Computed values

formula & space group & theory & remark & electron effective mass [mₑ] \\
\hline
Cd₃HgSe₂S₂ & #38 & GGA-PBEsol & doubtful: the gap is so narrow that the bands may be inverted & 0.03 \\